wurtzite ZnO, zinc–oxygen divacancy (V_{Zn}–V_{O}), charge +1, spin 1/2, about C1 symmetry, nucleus: Zn with 4 O at 1.93 to 2.00 Å, 2.0 Å from the atom with the most spin, the lower in isotropic coupling's size of 2 such by PBEsol on HSE06 geometries => ⁶⁷Zn quadrupolar coupling constant C_Q 12.6 MHz, spin-up minus spin-down electron count in the atom's Voronoi cell 0.013 electrons
InGaZnO4 [P2/m], Ag on Ga's site, Ga and Zn ordered in rows, charge +1, spin 1/2, about Cs symmetry, nucleus: Zn with 4 O at 1.95 to 1.99 Å, 1.99 Å from the atom with the most spin, mean of 2 alike by DFT-HSE06 => ⁶⁷Zn quadrupolar coupling constant C_Q 10.9 MHz, electric field gradient asymmetry parameter 0.88, spin-up minus spin-down electron count in the atom's Voronoi cell 0.011 electrons, s contribution to the site's PAW-sphere spin magnetisation -0.003 electrons, site-projected net spin of p character (PAW sphere) -0.003 electrons, atomic d spin population ρ_d (PAW sphere) 0.017 electrons